## MgScTi (P3m1), lattice fixed to that of MgScZr
hybrid DFT (HSE06) results
density of electronic states g(E) within roughly 0.2 eV on either side of the Fermi level: 0.737 states/eV per atom
⟨vF⟩: 2.350 10⁵ m/s

## InScTi2Ag2 (I4mm)
DFT (r2SCAN) results
remark: doubtful: the cell and its end members may not have kept one structure
alloy formation enthalpy from the P4/mmm parent compounds InSc₃Ag₂ and InTi₃Ag₂: 35.17 meV/atom

## NbNi₂ (Cmcm), biaxially strained by +0.8% in the (001) plane
SevenNet-0 (machine-learned potential) results
ΔE vs. the undeformed cell: 1.583 meV/atom
mean in-plane normal stress in the tension-positive convention: 2.351 GPa

## TaNbMo₂C₃ (R3m)
SOGGA results
density of electronic states g(E) within roughly 0.2 eV on either side of the Fermi level: 0.454 states/eV per atom

## TaNiCuAl (F-43m)
MACE-MPA-0 (machine-learned potential) results
remark: without LO-TO splitting
highest phonon wavenumber at q = 0 (without LO–TO splitting): 283 cm⁻¹

## ordered BaSe₀.₂₅Te₀.₇₅ (Pmmm), at p = 1.5 GPa
PET-MAD-S 1.6 (machine-learned potential) results
cell volume per atom: 40.1 Å³ per atom

## WTi3Si2Ge2 (Pmmm)
HSEsol results
density of electronic states g(E) within roughly 0.2 eV on either side of the Fermi level: 0.408 states/eV per atom

## HfNiGe (Pnma)
DFT (r2SCAN) results
density of electronic states g(E) within roughly 0.4 eV on either side of the Fermi level: 0.350 states/eV per atom
G_VRH: 94.84 GPa
polycrystalline Young's modulus (Hill): 241.1 GPa
Poisson's ratio (Voigt–Reuss–Hill average): 0.271
longitudinal wave speed cL in a polycrystal: 5.151 km s⁻¹
transverse wave speed cT in a polycrystalline solid: 2.887 km s⁻¹